Calculations on Sr2YS3 in P-3m1 with TPSS yield a density of electronic states g(E) within roughly 0.2 eV on either side of the Fermi level of 0.242 states/eV per atom.